First-principles data

With LAK on r2SCAN geometries, we obtain for an O atom (bonded to 1 In and 2 Zn; 3.60 Å from the defect) at an O vacancy (charge 0; the missing O was bonded to 1 Ga and 3 Zn; nearest metals Ga at 1.6 Å, Zn at 1.7 Å, Zn at 2.5 Å, Zn at 2.6 Å and Zn at 3.7 Å) in low-density amorphous structure of InGaZnO4 at 5.24 grams per cubic centimetre (remark: such values missed their lab check; a learned potential made the glass) a quadrupole coupling C_Q of ¹⁷O of 3.50 MHz.